Calculated properties

an O vacancy near the interface of orthorhombic HfO2(100) on amorphous SiO2, 0.3 Å into the orthorhombic HfO2 from interface 1 | TASK (remark: one site in one model; the same calculation in HSE06 missed its lab check) | trap level Et(+2/0) referenced to EV of orthorhombic HfO2 3.38 eV | trap level Et(0/-1) referenced to EV of orthorhombic HfO2 4.66 eV | trap level Et(-1/-2) referenced to EV of orthorhombic HfO2 4.61 eV